DFT results

formula	symmetry	case	functional	tensile stress across the cleavage plane when rigidly opened by 2.2 Å [GPa]
Cu	Fm-3m, No. 225	brittle cleavage along a (111) sheet of Mn solutes occupying Cu lattice sites, manganese sheet concentration 9.04/nm², equivalent to 1 in every 2 primitive planar cells, neutral supercell, split at an interlayer distance of 2.06 Å	DFT (r2SCAN)	3.83